When a GeSi6C(11-20) slab (space group R3m, rhombohedral) (9.2 Å thick layer) is calculated with GGA-PBEsol, the density of states within about 0.2 eV of the Fermi level is 0.279 states/eV per atom. When a substitutional N impurity at the O site (site 1 of 3) in ferrous selenate (FeSeO4) (space group Pmn2_1, orthorhombic) (3.12% N substitution) is calculated with r²SCAN+rVV10 (remark: not the ground state), the net spin moment of the cell is 33 μB and the largest spin moment on one atom is 3.671 μB. We ran r²SCAN+D3(BJ) on Mo substituting for V (site 2 of 2) in ZrV2 (space group P63/mmc) (1 in 24) and found that its substitution energy is -0.64 eV. We ran MACE-MPA-0 (machine-learned potential) on Mo3W3Ir4Ni2 (space group Imm2) and found that its transverse speed of sound in a polycrystal is 2.358 km/s and its elastic Debye temperature is 324.8 K. We ran r2SCAN meta-GGA on a substitutional vanadium impurity at the Nb site (7-fold site) in Nb5Se4 (space group I4/m, tetragonal) (sublattice concentration 1/15) and found that its lattice constant a is 9.901 Å, its lattice constant c is 3.450 Å, its mean distance from the doped site to its 7 nearest neighbours is 2.660 Å and its change in volume per atom is -0.837 %. When neutral interstitial F in BeCdSe2 (space group P-4m2, tetragonal) (simulation box of 32 atoms) is calculated with r2SCAN meta-GGA, the theoretical widest gap near the Fermi level is 2.085 eV and the theoretical gap between filled and empty levels is 0.000 eV. We ran HSE06 hybrid DFT on a substitutional Sn impurity at the Si site in MgScAu2Si2 (space group Amm2, orthorhombic) (sublattice concentration 1/8) and found that its density of states within about 0.4 eV of the Fermi level is 0.250 states/eV per atom. We ran HISS on a (10-10)-oriented film of Pd4Cu3Ga2 (around 7 Å in thickness, indices relative to the ordered structure's axes, outermost Cu exchanged for Ag) and found that its density of states within about 0.2 eV of the Fermi level is 0.294 states/eV per atom. When W3Se2 (space group I4/mmm, tetragonal) is calculated with rVV10, the volume is 18.6 Å³ per atom. When Ga substituting for Al in ScAl2Si (space group P4/mmm) (1 in 16) is calculated with r2SCAN meta-GGA, the density of states within about 0.4 eV of the Fermi level is 0.372 states/eV per atom. We ran rev-vdW-DF2 on a BaAsF(010) slab (space group C2/m, monoclinic) (8.9 Å thick layer) and found that its electron affinity is 2.29 eV. We ran r²SCAN+rVV10 on TiNbSe (space group P4/nmm, tetragonal) and found that its formation energy is -0.88 eV per atom.